Simulation summary

r2SCAN gives Sr2Nb2O7 (Cmc21) a m_e* of 1.07 m_0.
r²SCAN+D3(BJ) predicts that C4H2N4S4 (C2/c) (P = 4.5 GPa) (remark: doubtful: two programs disagree under rVV10) has a m_e* of 2.31 m_0.
HSE06 gives Pb2Hg2SeTe3 (P-4m2) (remark: doubtful: two programs disagree under PBEsol) a m_e* of 0.91 m_0.
HSE06 predicts that Pb4Mg2Se5Te (P-3m1) (+2.4% biaxial strain in the (11-20) plane) has a m_e* of 0.27 m_0.
PBEsol predicts that LiCuAlGaSe4 (Ama2) has a m_e* of 0.11 m_0.
HSE06 gives Ag5S2Cl (C2/m) a m_e* of 0.29 m_0.
HSE06 gives MgPb3Se4 (P-43m) (remark: doubtful) a m_e* of 0.53 m_0.
r2SCAN predicts that Zn3P2O8 (P-1) (ε_[010] = -0.75%, uniaxial) has a m_e* of 0.43 m_0.
GLLB-SC predicts that BaSr3SeTe3 (Amm2) (-2% (010) biaxial strain) (remark: doubtful) has a m_e* of 0.38 m_0.
r²SCAN+D3(BJ) gives C4H6N2S2Sn (Pmmn) (P = 1 GPa) a m_e* of 1.01 m_0.
r²SCAN-L gives TePCl (P3m1) a m_e* of 0.23 m_0.
PBEsol predicts that MgCd2Zn3Te6 (Cm) (-1.5% (010) biaxial strain) has a m_e* of 0.09 m_0.